DFT results

formula; symmetry; theory; result
monoclinic BaB₂S₄; Cc, monoclinic; r2SCAN; "mean Bader basin volume (Ba) 27.9 Å³; mean Bader basin volume (B) 3.9 Å³; mean Bader basin volume (S) 28.9 Å³"
rhombohedral KIn₃Cr₂O₈(OH)₆; R3̄m, rhombohedral; r2SCAN; "mean Bader basin volume (K) 18.9 Å³; mean Bader basin volume (In) 11.5 Å³; mean Bader basin volume (Cr) 7.3 Å³; mean Bader basin volume (O) 16.5 Å³; mean Bader basin volume (H) 2.1 Å³"
CrCo14Ni; P4/mmm; r2SCAN; "mean Bader basin volume (Cr) 10.0 Å³; mean Bader basin volume (Co) 11.0 Å³; mean Bader basin volume (Ni) 11.1 Å³"
cubic GdPtBi; F4̄3m, cubic; r²SCAN+rVV10; "mean Bader basin volume (Gd) 18.2 Å³; mean Bader basin volume (Pt) 27.0 Å³; mean Bader basin volume (Bi) 30.4 Å³"
rhombohedral Sr₄Pt₂Cu; R3̄m, rhombohedral; r2SCAN; "mean Bader basin volume (Sr) 21.1 Å³; mean Bader basin volume (Pt) 44.1 Å³; mean Bader basin volume (Cu) 26.4 Å³"
tetragonal In₂SnTe; I4̄2d, tetragonal; r²SCAN+rVV10; "mean Bader basin volume (In) 29.6 Å³; mean Bader basin volume (Sn) 38.2 Å³; mean Bader basin volume (Te) 46.1 Å³"
orthorhombic CaB₅O₇F₃; Cmc2₁, orthorhombic; r2SCAN; "mean Bader basin volume (Ca) 11.8 Å³; mean Bader basin volume (B) 1.3 Å³; mean Bader basin volume (O) 14.6 Å³; mean Bader basin volume (F) 14.8 Å³"
ScRu2Si; Cmcm; r2SCAN; "mean Bader basin volume (Sc) 9.9 Å³; mean Bader basin volume (Ru) 18.9 Å³; mean Bader basin volume (Si) 11.5 Å³"
Hf3Co2In3; P-62m; r2SCAN; "mean Bader basin volume (Hf) 15.1 Å³; mean Bader basin volume (Co) 17.7 Å³; mean Bader basin volume (In) 22.6 Å³"
GeTe2F12; Pnnm; r2SCAN; "mean Bader basin volume (Ge) 5.4 Å³; mean Bader basin volume (Te) 15.8 Å³; mean Bader basin volume (F) 15.1 Å³"
triclinic C₃₈H₃₂Cl₄Si₂; P1̄, triclinic; r²SCAN+rVV10; "mean Bader basin volume (Si) 4.5 Å³; mean Bader basin volume (C) 11.1 Å³; mean Bader basin volume (H) 7.1 Å³; mean Bader basin volume (Cl) 31.3 Å³"
trigonal YSc₃Zn₈; P3m1, trigonal; r2SCAN; "mean Bader basin volume (Y) 16.1 Å³; mean Bader basin volume (Sc) 12.7 Å³; mean Bader basin volume (Zn) 18.9 Å³"
TlLa5Te4; I4/m; r²SCAN+rVV10; "mean Bader basin volume (Tl) 44.5 Å³; mean Bader basin volume (La) 25.0 Å³; mean Bader basin volume (Te) 43.0 Å³"
orthorhombic Ti₂AlSi₃; Amm2, orthorhombic; r2SCAN; "mean Bader basin volume (Ti) 10.2 Å³; mean Bader basin volume (Al) 9.3 Å³; mean Bader basin volume (Si) 19.1 Å³"
triclinic Cr(NH₃)₄(OH)Cl₂·2H₂O; P1̄, triclinic; r²SCAN+U+rVV10; "mean Bader basin volume (N) 14.6 Å³; mean Bader basin volume (H) 2.9 Å³; mean Bader basin volume (Cr) 8.1 Å³; mean Bader basin volume (O) 17.8 Å³; mean Bader basin volume (Cl) 31.6 Å³"
orthorhombic TlSrI₃; Cmcm, orthorhombic; r²SCAN+rVV10; "mean Bader basin volume (Tl) 33.3 Å³; mean Bader basin volume (Sr) 20.3 Å³; mean Bader basin volume (I) 52.3 Å³"
monoclinic K₄P₂S₆; P2₁/c, monoclinic; r²SCAN+rVV10; "mean Bader basin volume (K) 21.7 Å³; mean Bader basin volume (P) 10.9 Å³; mean Bader basin volume (S) 35.0 Å³"
K2Au2PaTe4; C2/m; r²SCAN+rVV10; "mean Bader basin volume (K) 22.0 Å³; mean Bader basin volume (Au) 28.4 Å³; mean Bader basin volume (Pa) 22.1 Å³; mean Bader basin volume (Te) 42.3 Å³"
rhombohedral NaPmSe₂; R3̄m, rhombohedral; r²SCAN+rVV10; "mean Bader basin volume (Na) 9.6 Å³; mean Bader basin volume (Pm) 19.1 Å³; mean Bader basin volume (Se) 38.6 Å³"
orthorhombic KTmMnTe₃; Cmcm, orthorhombic; r²SCAN+rVV10; "mean Bader basin volume (K) 22.4 Å³; mean Bader basin volume (Tm) 16.4 Å³; mean Bader basin volume (Mn) 15.7 Å³; mean Bader basin volume (Te) 46.2 Å³"
tetragonal Pd₁₂Cu₃Ga; P4/mmm, tetragonal; r2SCAN; "mean Bader basin volume (Pd) 15.2 Å³; mean Bader basin volume (Cu) 11.2 Å³; mean Bader basin volume (Ga) 11.7 Å³"
MgGaAlO4; P4122; r2SCAN; "mean Bader basin volume (Mg) 4.3 Å³; mean Bader basin volume (Ga) 6.8 Å³; mean Bader basin volume (Al) 3.7 Å³; mean Bader basin volume (O) 13.3 Å³"
trigonal Rb₂PtC₂; P3̄m1, trigonal; r2SCAN; "mean Bader basin volume (Rb) 29.8 Å³; mean Bader basin volume (Pt) 36.6 Å³; mean Bader basin volume (C) 16.7 Å³"
Na3Sc3HfO8; R-3m; r2SCAN; "mean Bader basin volume (Na) 8.3 Å³; mean Bader basin volume (Sc) 8.5 Å³; mean Bader basin volume (Hf) 9.8 Å³; mean Bader basin volume (O) 16.1 Å³"